First-principles data

At the r2SCAN level, Zn4Ni2Y(001) surface in P42/mnm (thickness t = 4.0 Å) shows a density of states within about 0.2 eV of the Fermi level of 0.588 states/eV per atom.
According to r2SCAN, Ag2Cd2Pt in Cm has a density of 11.91 g/cm³, a mean distance to the nearest neighbour of 2.851 Å, a lattice constant a of 9.163 Å, a lattice constant b of 4.161 Å, a lattice constant c of 6.480 Å and a β of the conventional cell of 134.1 °.
According to HSE06, Zn2Ag4Ca(100) surface in I4/mmm (thickness t = 10.4 Å) (remark: doubtful) has a density of states within about 0.2 eV of the Fermi level of 0.369 states/eV per atom.
At the rev-vdW-DF2 level, P on the S site in AuLiS2 in C2/m (12.5% P substitution) (remark: doubtful: the moment doesn't fit the electron count, so bands are partly filled on this k-mesh) shows a theoretical gap between filled and empty levels of 0.000 eV.
According to rMS-RPBEl, a neutral Hf-on-Co antisite in CoRh2Hf in P4/mmm (32-atom cell, chemical potentials of the pure elements) (remark: doubtful: it includes the strain energy of another functional's geometry) has a defect formation energy of -0.91 eV.
According to PBEsol, the neutral Cr vacancy in CrWNbN3 in Cm (simulation box of 24 atoms) has a density of states within about 0.4 eV of the Fermi level of 0.333 states/eV per atom, a spin polarisation near the Fermi level of 28.80 %, a net spin moment of the cell of 2.176 μB and a largest spin moment on one atom of 2.311 μB.
At the HSE06 level, a neutral Te vacancy (site 2 of 2) in Y4AsTe3 in Cmmm (32-atom cell) shows a density of states within about 0.4 eV of the Fermi level of 0.414 states/eV per atom.
According to r2SCAN, Mo2Na8N4S3O in P1 (remark: doubtful) has a mean electron mass of 3.02 electron masses.
At the HLE17 level, the neutral F vacancy (site 3 of 3) in ZnMn3F8 in C222 (simulation box of 36 atoms) (remark: not the ground state) shows a net spin moment of the cell of 43.99 μB and a largest spin moment on one atom of 4.727 μB.
According to r2SCAN, Zn8AuAg3Zr4 in Imm2 has a volume of 17.0 Å³ per atom.
At the SevenNet-0 (machine-learned potential) level, NiScSi3 in Cmmm shows a volume of 15.3 Å³ per atom.
At the PET-MAD-S 1.6 (machine-learned potential) level, the (010) surface of Ca2Pt2GaSn3 in Cm (6.6 Å film) shows a surface energy of 0.99 J/m².